Computed values

Calculations on Au<sub>8</sub>Sn<sub>2</sub>Ge in C2/m, No. 12 with r2SCAN meta-GGA yield an avg. Bader charge (Au) of -0.28 e, an avg. Bader charge (Sn) of 0.85 e and an avg. Bader charge (Ge) of 0.57 e.
With HSE06 hybrid DFT, we obtain for C<sub>6</sub>H<sub>5</sub>Cl<sub>3</sub>KNO<sub>5</sub>Ru in P-1, No. 2 a calculated direct band gap of 3.25 eV and a calculated band gap with SOC of 3.19 eV.
Calculations on C<sub>14</sub>H<sub>13</sub>BrClN<sub>3</sub>O<sub>3</sub> in P-1, No. 2 with r2SCAN+rVV10 yield an electron effective mass of 6.60 m_e.
With r2SCAN meta-GGA, we obtain for Bi4Ti3O12 in Aea2 a shear modulus of 39.0 GPa, a modulus of elasticity in tension of 100 GPa, a transverse contraction ratio of 0.28, a ρ<sub>calc</sub> of 7.80 g/cm³, a K of 75.8 GPa and a universal anisotropy index A^U of 2.1. As measured, Bi4Ti3O12 (Aea2) has a density of 7.85 g/cm³ (orthorhombic).
Calculations on BaSrSiO<sub>4</sub> in P2<sub>1</sub>2<sub>1</sub>2<sub>1</sub>, No. 19 with r2SCAN meta-GGA yield an electron DOS effective mass of 0.54 m_e, an effective density of states in the conduction band at 300 K of 9.9e+18 cm^-3, an energy separation to the next conduction band of 0.07 eV, a hole mass of 4.6 m_e, a m<sub>h</sub>* (DOS) of 5.6 m_e and an effective DOS N<sub>v</sub> (T = 300 K) of 3.3e+20 cm^-3.
With HSE06 hybrid DFT, we obtain for La4GeTe3 in Cmmm a calculated band gap E<sub>g</sub> of 0.00 eV.
With r2SCAN+rVV10, we obtain for Ba7ZnBi2O2 in I4/mmm a zz component of the Zn electric-field-gradient tensor in its principal axis system of 1.94 ×10²¹ V/m², an EFG asymmetry parameter η at the Zn site of 0.00, a Zn quadrupolar coupling magnitude of 5.72 MHz, a highest Zn NQR frequency of 1.71 MHz, a zz component of the Bi electric-field-gradient tensor in its principal axis system of -11.3 ×10²¹ V/m² and an EFG asymmetry parameter η at the Bi site of 0.00.
With r2SCAN+U, we obtain for InPuF<sub>6</sub> in Fm-3m, No. 225 a depth of the other spin channel's band edge below the valence band maximum of 4.35 eV and an energy of the other spin channel's band edge above the conduction band minimum of 0.32 eV.
Calculations on Mn<sub>3</sub>TiSb<sub>2</sub>(PO<sub>4</sub>)<sub>6</sub> in P1, No. 1 with r2SCAN+U yield a net μ<sub>spin</sub> (SOC) of 3.00 μB per formula unit.
Calculations on Rb<sub>2</sub>BaP<sub>2</sub>O<sub>7</sub> in R32, No. 155 with r2SCAN + SOC yield a band gap E<sub>g</sub> including spin-orbit coupling (r2SCAN) of 4.91 eV.
With r2SCAN meta-GGA, we obtain for AgSbS2 in Fdd2 a formation energy from the elements of -0.23 eV atom⁻¹. Experimentally, AgSbS2 (phase not stated) has a formation enthalpy of -0.267 eV/atom (298 K, EMF).
Calculations on Li<sub>2</sub>GeAt<sub>4</sub> in C2/m, No. 12 with HSE06 hybrid DFT yield a calculated band gap E<sub>g</sub> of 2.03 eV.